tetragonal Al₅P₃As₂ (space group I-4m2, #119), -2.25% isotropic strain within the (110) plane | GFN1-xTB (tight binding) | strain energy E_s 6.697 meV per atom | ⟨σ_∥⟩ (tension positive) -2.290 GPa
LaCoO3 (space group Imma), -1.5% biaxial strain in the (010) plane | CHGNet 0.3.0 (machine-learned potential) | strain energy E_s 2.578 meV per atom | ⟨σ_∥⟩ (tension positive) -2.335 GPa
monoclinic Pt₃NiSi₄ (space group Pm, #6), biaxially strained by +2% in the (010) plane, cell otherwise fixed | PET-OMat-S (machine-learned potential) | strain energy E_s 12.76 meV per atom | ⟨σ_∥⟩ (tension positive) 6.637 GPa
tetragonal Ge₃Si (space group P-4m2, #115), biaxially strained by -3% in the (100) plane, cell otherwise fixed | r2SCAN | strain energy E_s 26.52 meV per atom | ⟨σ_∥⟩ (tension positive) -6.847 GPa
21R-SiC (space group R3m, #160), +1.6% isotropic strain within the (10-10) plane | MEAM (force field) | strain energy E_s 7.697 meV per atom | ⟨σ_∥⟩ (tension positive) 7.314 GPa
tetragonal Y₂CoGa₈ (space group P4/mmm, #123), +0.8% isotropic strain within the (110) plane | MACE-MPA-0 (machine-learned potential) | strain energy E_s 1.109 meV per atom | ⟨σ_∥⟩ (tension positive) 1.198 GPa
orthorhombic Mo₃Al (space group Immm, #71), under +3% shear between [010] and [001] | EAM (force field) | strain energy E_s 3.445 meV per atom | shear stress 2.268 GPa
monoclinic HfZrS₂Se₂ (space group Pm, #6), uniaxial [010] strain of +2.4%, laterally clamped | PET-OMat-S+D3(BJ) (machine-learned potential) | strain energy E_s 5.062 meV per atom | stress along the uniaxial loading direction (positive for tension) 2.838 GPa
orthorhombic CdInAlO₄ (space group Imma, #74), biaxially strained by +4.5% in the (001) plane, cell otherwise fixed | PBE (remark: doubtful) | strain energy E_s 41.48 meV per atom
trigonal CoPdCu (space group P-3m1, #164), -1.5% isotropic strain within the (0001) plane | SevenNet-0 (machine-learned potential) | strain energy E_s 6.030 meV per atom | ⟨σ_∥⟩ (tension positive) -5.185 GPa
orthorhombic CoNiB₂ (space group Pmn2₁, #31), uniaxial [100] strain of -1.5%, laterally clamped | PET-OMat-S (machine-learned potential) | strain energy E_s 2.403 meV per atom | stress along the uniaxial loading direction (positive for tension) -6.575 GPa
Sn2BiNbO6, sheet, +3.2% biaxial strain in its plane | PET-MAD-S 1.6 (machine-learned potential) | strain energy E_s 19.34 meV per atom | avg. in-plane σ_2D (tension > 0) 3.502 N/m
rhombohedral Ti₄VCN₄ (space group R3m, #160), +1% uniaxial strain parallel to [0001] | MACE-MPA-0 (machine-learned potential) | strain energy E_s 1.020 meV per atom | stress along the uniaxial loading direction (positive for tension) 3.454 GPa
zinc blende InAs, +2% uniaxial strain parallel to [111] | LDA | strain energy E_s 3.141 meV per atom | stress along the uniaxial loading direction (positive for tension) 1.881 GPa
hexagonal TiZrN₂ (space group P-6m2, #187), +2% isotropic strain within the (10-10) plane | PET-OMat-S (machine-learned potential) | strain energy E_s 13.77 meV per atom | ⟨σ_∥⟩ (tension positive) 9.326 GPa
Sc5InN6 (space group C2/m), +1.6% biaxial strain in the (001) plane, other dimensions held | MACE-MPA-0+D3(BJ) (machine-learned potential) | strain energy E_s 8.596 meV per atom | ⟨σ_∥⟩ (tension positive) 7.189 GPa
wurtzite GaSb (space group P6₃mc, #186), -1.2% uniaxial strain parallel to [11-20] | PBE+D3 | strain energy E_s 1.021 meV per atom | stress along the uniaxial loading direction (positive for tension) -0.956 GPa
hexagonal Ga₂SeS (space group P-6m2, #187), -1.5% isotropic strain within the (0001) plane | LDA | strain energy E_s 4.148 meV per atom | ⟨σ_∥⟩ (tension positive) -2.036 GPa
tetragonal FeCo₄ (space group I4/mmm, #139), uniaxial [100] strain of +2%, laterally clamped | MEAM (force field) | strain energy E_s 4.403 meV per atom | stress along the uniaxial loading direction (positive for tension) 5.933 GPa
trigonal GeSi₃O₈ (space group P3, #143), uniaxial [1-100] strain of -4.5%, laterally clamped | PBE | strain energy E_s 2.942 meV per atom | stress along the uniaxial loading direction (positive for tension) -2.882 GPa
TaNb4N5 (space group Amm2), +0.75% biaxial strain in the (001) plane | PET-OMat-S (machine-learned potential) | strain energy E_s 2.814 meV per atom | ⟨σ_∥⟩ (tension positive) 5.302 GPa
tetragonal LiBeAs (space group P4/nmm, #129), +1.5% isotropic strain within the (110) plane | SevenNet-0 (machine-learned potential) | strain energy E_s 0.516 meV per atom | ⟨σ_∥⟩ (tension positive) 0.354 GPa
rhombohedral ZrSn₃S₈ (space group R-3m, #166), biaxially strained by +1.5% in the (0001) plane, cell otherwise fixed | PBE | strain energy E_s 3.057 meV per atom | ⟨σ_∥⟩ (tension positive) 1.289 GPa
2H-WSe₂ (space group P6₃/mmc, #194), -2.25% isotropic strain within the (0001) plane | r2SCAN+rVV10 | strain energy E_s 16.67 meV per atom | ⟨σ_∥⟩ (tension positive) -5.856 GPa
V2Al (space group P42/mnm), -3.6% biaxial strain in the (001) plane, other dimensions held | PET-OMat-S (machine-learned potential) | strain energy E_s 43.91 meV per atom | ⟨σ_∥⟩ (tension positive) -15.17 GPa
monoclinic Si₃C₂ (space group Cm, #8), +0.8% uniaxial strain parallel to [010] | MEAM (force field) (remark: doubtful: it relaxed to a cell whose proportions differ from the given one's by over 8%) | strain energy E_s 1.252 meV per atom | stress along the uniaxial loading direction (positive for tension) 4.227 GPa
rhombohedral Bi, -0.75% isotropic strain within the (0001) plane | PBEsol | strain energy E_s 1.058 meV per atom | ⟨σ_∥⟩ (tension positive) -0.569 GPa
GeTaVS₆, two-dimensional crystal, +6% in-plane uniaxial strain perpendicular to the shortest lattice vector, other dimensions fixed | PET-OMAD-S (machine-learned potential) | strain energy E_s 15.58 meV per atom | uniaxial stress (tension positive) 3.105 N/m
rhombohedral In₃Ga₃WO₁₂ (space group R3, #146), -1% isotropic strain within the (0001) plane | r2SCAN+rVV10 | strain energy E_s 1.835 meV per atom | ⟨σ_∥⟩ (tension positive) -2.236 GPa
α-Ga₄GeO₈, +2% isotropic strain within the (010) plane | GFN1-xTB (tight binding) | strain energy E_s 4.688 meV per atom | ⟨σ_∥⟩ (tension positive) 3.080 GPa
orthorhombic RuV₂WO₁₀ (space group Pmn2₁, #31), +2% isotropic strain within the (001) plane | PBE | strain energy E_s 5.149 meV per atom | ⟨σ_∥⟩ (tension positive) 2.608 GPa
Pb3SnTe4 (space group P4/mmm), +2.4% biaxial strain in the (001) plane, other dimensions held | PBE (remark: doubtful) | strain energy E_s 12.98 meV per atom